- ordered AuAlSe₀.₅Te₁.₅ [P3m1, no. 156]: rMS-RPBEl (remark: doubtful: it includes the strain energy of another functional's geometry) E_form -0.13 eV/atom